Computed values

Co₂Ni₃Cu₂ (No. 8) was studied in PET-OMat-S (machine-learned potential), where its formation energy per atom equals 0.0 eV/atom. LuPdAu₃ (No. 8) was studied in DFT-r2SCAN, where its formation energy per atom equals -0.7 eV/atom. Within r2SCAN+rVV10, Au substituting for Pd in B2 PdAl (Pm-3m) (1 in 16) is found to have a density of states within about 0.4 eV of the Fermi energy of 0.313 states/eV per atom. Within DFT-PBEsol, the (112̄0) SrCa₂Zn₂Ga₂ surface (No. 166) (film thickness 4.5 Å) is found to have a surface energy per unit area of 0.8 J/m2. Neutral interstitial iron in FeCuO₃ (No. 148) (supercell of 40 atoms) was studied in r2SCAN-L (remark: not the ground state), where its net magnetic moment of the simulation cell (spin only) equals 22 μ_B and its largest local spin magnetic moment μ_spin equals 1.630 μ_B. YScSi (No. 139) was studied in AM05, where its density of states within about 0.2 eV of the Fermi energy equals 1.286 states/eV per atom. Be₃SeS₂ (No. 12) was studied in PET-OMat-S+D3(BJ) (machine-learned potential), where its bulk modulus B_0 equals 40 GPa. the (100) AuAg₂Sn surface (No. 119) (film thickness 6.5 Å) was studied in DFT-HSE06, where its calculated bandgap energy equals 0.0 eV. Ge substituting for Si in SrCu3Si2 (P63/mmc) (1 in 12) was studied in DFT-PBEsol, where its density of states within about 0.4 eV of the Fermi energy equals 0.371 states/eV per atom. The (311) surface of IrSn2 (Fm-3m) (9.6 Å film) was studied in HSEsol (remark: doubtful: it includes the strain energy of another functional's geometry), where its surface energy per unit area equals 1.4 J/m2. Within DFT-PBEsol, the (100) Ag₈P surface (No. 139) (film thickness 8.6 Å) is found to have a surface energy per unit area of 1.0 J/m2. Within DFT-HSE06, the (100) Cs₃H₂F surface (No. 139) (film thickness 8.7 Å) is found to have an IP of 3.4 eV. Within WC, a palladium substitutional on vanadium in zircon-type lanthanum vanadate (1 of 6 replaced) is found to have a net magnetic moment of the simulation cell (spin only) of 1 μ_B and a largest local spin magnetic moment μ_spin of 0.367 μ_B. Mg substituting for Ag in Au2Ag (Fddd) (1 in 8) was studied in OFR2 (remark: doubtful: it includes the strain energy of another functional's geometry), where its substitutional energy equals -1.3 eV. Within DFT-r2SCAN, the (001) surface of V5Al2 (C2/m) (19.9 Å film) is found to have a density of states within about 0.2 eV of the Fermi energy of 1.095 states/eV per atom. A tellurium substitutional on boron in hexagonal magnesium boron nitride (1 of 6 replaced) was studied in B3PW91, where its calculated largest spacing between adjacent energy levels near the Fermi level equals 1.589 eV, its calculated highest occupied to lowest unoccupied eigenvalue gap equals 1.589 eV, its net magnetic moment of the simulation cell (spin only) equals 1 μ_B and its largest local spin magnetic moment μ_spin equals 0.326 μ_B. A calcium substitutional on strontium in SrCu₂O₃ (No. 59) (1 of 8 replaced) was studied in optPBE-vdW, where its density of states within about 0.4 eV of the Fermi energy equals 0.305 states/eV per atom. Within DFT-r2SCAN, kieserite-type H₂MnSeO₅ (remark: not the ground state) is found to have a largest local spin magnetic moment μ_spin of 4.363 μ_B. Within DFT-r2SCAN, HfZr3Ti4Pd4 (I4mm) is found to have a formation energy per atom of -0.5 eV/atom. Within EAM (force field), Pt3Pd2 (I4/mmm) is found to have a Voigt–Reuss–Hill shear modulus of 63.66 GPa, a VRH-averaged elastic modulus E of 177.1 GPa, an elastic stiffness coefficient c11 of 371.8 GPa, an elastic stiffness coefficient c12 of 204.5 GPa, an elastic stiffness coefficient c13 of 241.5 GPa and an elastic stiffness coefficient c33 of 320.3 GPa. CsLi₃Nb₄S₁₂ (No. 204) was studied in PBEsol+DMFT, where its largest persistent d-electron local moment in the paramagnet equals 0.031 μ_B and its max. instantaneous d moment equals 1.652 μ_B. Within DFT-PBEsol, an arsenic substitutional on lead in inverse perovskite Ba₃PbO (No. 221) (1 of 7 replaced) is found to have a substitutional energy of -0.5 eV. As measured, C (phase not stated) has a density of 3.5 g/cm³ (293 K, higher of two allotrope values). AA-stacked graphite (carbon) was studied in r2SCAN+rVV10, where its a equals 2.457 Å, its c lattice constant equals 3.544 Å, its density ρ equals 2.153 g/cm^3, its mean NN distance equals 1.419 Å and its average interlayer spacing equals 3.544 Å. Within DFT (LDA), the (110) surface of TaRhCoZn (F-43m) (4.2 Å film) is found to have an electron work function of 4.7 eV.